We ran r²SCAN on LaScIn2O6 (R-3) (-0.8% uniaxial strain along [11-20]) and found that its ΔE vs. the undeformed cell is 0.551 meV atom⁻¹ and its axial stress under uniaxial loading (tensile positive) is -1.453 GPa.

When As1 Mg4 P2 Rb1 (P4/mmm) (+1.2% [100] uniaxial strain) is calculated with PBEsol+D3(BJ), the ΔE vs. the undeformed cell is 1.019 meV atom⁻¹ and the axial stress under uniaxial loading (tensile positive) is 1.071 GPa.

We ran r²SCAN on Na2TaBiO6 (R3) (-1.6% biaxial strain in the (10-10) plane) and found that its ΔE vs. the undeformed cell is 5.273 meV atom⁻¹ and its average in-plane stress (tensile positive) is -4.292 GPa.

We ran PET-OMAD-S (machine-learned potential) on Cu1 Rh1 Sc1 Zr1 (F4̄3m) (+1.5% isotropic strain within the (001) plane) and found that its ΔE vs. the undeformed cell is 3.212 meV atom⁻¹ and its average in-plane stress (tensile positive) is 2.091 GPa.

We ran rVV10 on Ag1 C1 N1 O1 (Cmcm) (+1.6% isotropic strain within the (010) plane) and found that its ΔE vs. the undeformed cell is 0.708 meV atom⁻¹ and its average in-plane stress (tensile positive) is 0.449 GPa.

When BaCaMg (I4mm) (-1% biaxial strain in the (110) plane) is calculated with PET-OMat-S (machine-learned potential), the ΔE vs. the undeformed cell is 0.938 meV atom⁻¹ and the average in-plane stress (tensile positive) is -0.357 GPa.

When Pt1 Rb2 Se2 (Immm) (+3.6% isotropic strain within the (100) plane) is calculated with PBEsol, the ΔE vs. the undeformed cell is 11.85 meV atom⁻¹ and the average in-plane stress (tensile positive) is 1.726 GPa.

When SnGe4SSe4 (R3m) (-3% uniaxial strain along [0001]) is calculated with PBEsol (remark: doubtful: it relaxed to a cell whose proportions differ from the given one's by over 8%), the ΔE vs. the undeformed cell is 2.874 meV atom⁻¹ and the axial stress under uniaxial loading (tensile positive) is -1.410 GPa.

When SnSi7 (Amm2) (+0.75% uniaxial strain along [001]) is calculated with GFN1-xTB (tight binding), the ΔE vs. the undeformed cell is 0.318 meV atom⁻¹ and the axial stress under uniaxial loading (tensile positive) is 0.598 GPa.

When As3 P1 Si2 Zn2 (C2) (+1% isotropic strain within the (001) plane) is calculated with r²SCAN, the ΔE vs. the undeformed cell is 2.058 meV atom⁻¹ and the average in-plane stress (tensile positive) is 1.566 GPa.

We ran r2SCAN+D3(BJ)-ATM on Ba2 La1 O6 Ta1 (R3̄) (-3% isotropic strain within the (0001) plane) and found that its ΔE vs. the undeformed cell is 19.78 meV atom⁻¹ and its average in-plane stress (tensile positive) is -6.171 GPa.

When SrMgAgSn2 (I-4m2) (-3% uniaxial strain along [001]) is calculated with OFR2 (remark: doubtful), the ΔE vs. the undeformed cell is 6.633 meV atom⁻¹.